First-principles data

cubic zinc peroxide, (001) surface plane, d_slab = 4.9 Å / TM / CBM depth below vacuum 3.1 eV
CuPdPt2Sc4 (space group #166), Ga_Pt, site fraction 1/8 / HSE (remark: doubtful) / substitution energy 1.4 eV